the reaction AlH3F* → AlH2F* + H* on Ru(0001) / harmonic transition-state theory on RPBE//rev-vdW-DF2 / decadic logarithm of the forward rate coefficient in s⁻¹ at 200 °C: 12.8 / decadic logarithm of the forward rate coefficient in s⁻¹ at 300 °C: 12.9 / decadic logarithm of the forward rate coefficient in s⁻¹ at 400 °C: 13.0 / log₁₀(k_−1/s⁻¹), reverse step, per site with θ = 1 for each reacting adsorbate, T = 300 °C: 12.9